Simulation summary

crystal & symmetry & case & method & theoretical smallest direct gap [eV] \\
\hline
SnSiO4 & F-43m & - & DFT (PBE) & 2.772 \\
Al6P5N & P31m & under biaxial strain of +1.2% in the (0001) plane & HSE06@PBE & 2.387 \\
MoSe2 & - & sheet, +0.5% biaxial strain in its plane & HSE06@PBE & 2.022 \\
Au2In2SSe3 & C2 & - & PBE+D3 & 0.839 \\